PBEsol on r2SCAN+rVV10 geometries gives anatase-type TiO2 with Hf occupying 6 of the Ti sites in 8 formula units (SG C2/m, 1 SQS cell, unstressed, ideal-anatase axes a ≤ b) (remark: not checked against measurements) a mean Born effective charge of Ti along a of 5.84 e, a mean Born effective charge of Ti along b of 5.73 e, a mean Born effective charge of Ti along c of 4.95 e, a mean Born effective charge of Hf along a of 5.47 e, a mean Born effective charge of Hf along b of 5.47 e and a mean Born effective charge of Hf along c of 5.13 e.
PBEsol on r2SCAN+rVV10 geometries gives anatase-type TiO2 with Hf occupying 1 of the Ti sites in 8 formula units ((001) film at +2% biaxial strain, space group P2, the ideal anatase cell's axes a ≤ b) (remark: not checked against measurements) a mean Born effective charge of Ti along a of 6.23 e, a mean Born effective charge of Ti along b of 6.23 e, a mean Born effective charge of Ti along c of 5.66 e, a mean Born effective charge of Hf along a of 5.83 e, a mean Born effective charge of Hf along b of 5.83 e and a mean Born effective charge of Hf along c of 5.82 e.
PBEsol on r2SCAN+rVV10 geometries gives the rutile phase of TiO2 ((001) film, +2% biaxial strain, space group I-4, ideal rutile axes with a ≤ b) (remark: not checked against measurements; its symmetry isn't settled) a mean Born effective charge of Ti along a of 5.80 e, a mean Born effective charge of Ti along b of 5.80 e, a mean Born effective charge of Ti along c of 7.58 e, a mean Born effective charge of O along a of -2.90 e, a mean Born effective charge of O along b of -2.90 e and a mean Born effective charge of O along c of -3.79 e.